Computed values

At the r2SCAN+SOC level, a (100) slab of In2PdPtBa (No. 129) (7.1 Å thick film) (remark: doubtful: the cells may differ in a second way, such as a distortion that only some of them made, so their differences needn't come from the stated change) shows a density of states within about 0.2 eV of the Fermi energy of 0.431 states/eV per atom.

At the PBEsol level, a (001) slab of WTa6C7 (No. 12) (13.9 Å thick film) shows a density of states within about 0.2 eV of the Fermi energy of 0.327 states/eV per atom.

According to r2SCAN, a (100) slab of BiTi2 (No. 139) (8.1 Å thick film) has a density of states within about 0.2 eV of the Fermi energy of 1.431 states/eV per atom.

According to HSE06, a (10-10) slab of Sn2GaY6 (No. 189) (7.1 Å thick film) has a density of states within about 0.2 eV of the Fermi energy of 0.861 states/eV per atom.

According to LDA, the (001) surface of BaCaSb (P4/nmm) (17.6 Å film) has a density of states within about 0.2 eV of the Fermi energy of 1.503 states/eV per atom.

At the optB88-vdW level, a (111) film of SrTl3 (about 8 Å thick, with Ba for the outermost Sr) (remark: doubtful: the k-mesh, or the interpolation on it, may be too coarse) shows a density of states within about 0.2 eV of the Fermi energy of 0.724 states/eV per atom.

According to PBEsol, a (010) slab of Ga4Ag2Sc3 (No. 12) (8.8 Å thick film) has a density of states within about 0.2 eV of the Fermi energy of 0.616 states/eV per atom.

At the SCAN+rVV10 level, the (100) surface of HfTi3P2 (I4mm) (7.2 Å film) shows a density of states within about 0.2 eV of the Fermi energy of 0.989 states/eV per atom.

At the LDA level, the (10-10) surface of FeGa2Al6 (P-62m) (6.1 Å film) shows a density of states within about 0.2 eV of the Fermi energy of 0.571 states/eV per atom, a spin polarisation of the electronic states near the Fermi level of -17.03 % and a maximum local spin moment of 0.650 μ_B.

According to r2SCAN, a (001) slab of Cu3Ni (No. 59) (8.6 Å thick film) has a density of states within about 0.2 eV of the Fermi energy of 0.446 states/eV per atom.

According to PBEsol, Zn4CuIr3 (No. 139) has a density of states within about 0.2 eV of the Fermi energy of 0.387 states/eV per atom.

According to vdW-DF-C09, W3V4Ti2 (No. 164) has a density of states within about 0.2 eV of the Fermi energy of 1.447 states/eV per atom.

According to r2SCAN, L12 NiFe3 has a density of states within about 0.2 eV of the Fermi energy of 0.958 states/eV per atom, a Fermi velocity averaged over the Fermi surface of 3.054 10⁵ m/s, a spin polarisation of the electronic states near the Fermi level of -74.20 % and a maximum local spin moment of 2.719 μ_B.

At the HSE06 level, a (100) slab of Ti4CO5 (No. 12) (12.2 Å thick film) shows a density of states within about 0.2 eV of the Fermi energy of 0.149 states/eV per atom.

At the OFR2 level, WHfSi2C4 (No. 156) shows a density of states within about 0.2 eV of the Fermi energy of 0.317 states/eV per atom.

According to HSE03, a (110) slab of SnVO4 (No. 109) (13.9 Å thick film) has a density of states within about 0.2 eV of the Fermi energy of 0.084 states/eV per atom, a spin polarisation of the electronic states near the Fermi level of 100 % and a maximum local spin moment of 0.964 μ_B.

According to SOGGA, a (100) slab of Ru3Nb (No. 139) (7.7 Å thick film) has a density of states within about 0.2 eV of the Fermi energy of 1.170 states/eV per atom.

At the PBEsol level, HfSbTe (No. 71) shows a density of states within about 0.2 eV of the Fermi energy of 0.150 states/eV per atom, a VRH shear modulus G of 55.25 GPa, a VRH-averaged elastic modulus E of 136.6 GPa, a Poisson's ratio (Voigt–Reuss–Hill average) of 0.236, a vL (polycrystal) of 4.064 km s⁻¹ and a transverse sound velocity vt of the polycrystalline aggregate of 2.389 km s⁻¹.

At the LDA level, a (010) slab of IrY2Ge (No. 11) (8.2 Å thick film) shows a density of states within about 0.2 eV of the Fermi energy of 0.833 states/eV per atom.

At the r2SCAN level, a (100)-cut slab of ZnSr2PAs (~14 Å thick, indexed on the ordered crystal's axes, outermost P replaced by Sb) shows a density of states within about 0.2 eV of the Fermi energy of 0.248 states/eV per atom.

According to PBEsol, a (110) slab of NiPt2Mg8 (No. 12) (8.5 Å thick film) has a density of states within about 0.2 eV of the Fermi energy of 0.430 states/eV per atom.

At the PBEsol level, the (100) surface of Co2N (Pnnm) (8.4 Å film) (remark: doubtful: the average over energy may be far from the value at the Fermi level itself, and can even change the other way) shows a density of states within about 0.2 eV of the Fermi energy of 1.081 states/eV per atom.

At the TM level, the (10-10) surface of TaRh3 (P63/mmc) (9.5 Å film) (remark: doubtful) shows a density of states within about 0.2 eV of the Fermi energy of 0.800 states/eV per atom.

At the PBEsol level, the (11-20) surface of AuAg3In (R3m) (5.9 Å film) shows a density of states within about 0.2 eV of the Fermi energy of 0.421 states/eV per atom.